{"formula": "tetragonal polymorph of HfO2 (P42/nmc) with titanium replacing 6.25% of the host cations", "case": "-2% biaxial strain relative to the polar phase's (001) plane, lowest-energy orientation for this phase, one Hf30Ti2O64 SQS cell", "xc": "r²SCAN+rVV10", "remark": "the tetragonal cell is distorted, and is tetragonal only on average", "average dynamical charge of Ti, Born (transverse) [e]": 5.15, "average dynamical charge of Hf, Born (transverse) [e]": 5.23, "average dynamical charge of O, Born (transverse) [e]": -2.61}
{"formula": "P21/c HfO2 with 12.5% of the cations replaced by Ti", "case": "+2% biaxial strain relative to the polar phase's (111) plane, lowest-energy orientation for this phase, one Hf28Ti4O64 SQS cell", "xc": "r²SCAN+rVV10", "average dynamical charge of Ti, Born (transverse) [e]": 5.15, "average dynamical charge of Hf, Born (transverse) [e]": 5.22, "average dynamical charge of O, Born (transverse) [e]": -2.60}
{"formula": "polar orthorhombic ZrO2 (space group 29) with a cation-site Ti fraction of 12.5%", "case": "(111)-oriented film at +2% biaxial strain, single Zr28Ti4O64 special quasirandom structure", "xc": "r²SCAN+rVV10", "remark": "the polar phase is strongly distorted", "average dynamical charge of Ti, Born (transverse) [e]": 5.43, "average dynamical charge of Zr, Born (transverse) [e]": 5.43, "average dynamical charge of O, Born (transverse) [e]": -2.71}
{"formula": "P21/c ZrO2 with 6.25% of the cations replaced by Ti", "case": "-3% biaxial strain relative to the polar phase's (001) plane, lowest-energy orientation for this phase, one Zr30Ti2O64 SQS cell", "xc": "r²SCAN+rVV10", "average dynamical charge of Ti, Born (transverse) [e]": 5.27, "average dynamical charge of Zr, Born (transverse) [e]": 5.35, "average dynamical charge of O, Born (transverse) [e]": -2.67}
{"formula": "polar orthorhombic Hf0.5Zr0.5O2 (space group 29) with a cation-site Ti fraction of 6.25%", "case": "(001)-oriented film at +3% biaxial strain, single Hf15Zr15Ti2O64 special quasirandom structure", "xc": "r²SCAN+rVV10", "average dynamical charge of Ti, Born (transverse) [e]": 5.27, "average dynamical charge of Hf, Born (transverse) [e]": 5.29, "average dynamical charge of Zr, Born (transverse) [e]": 5.35, "average dynamical charge of O, Born (transverse) [e]": -2.66}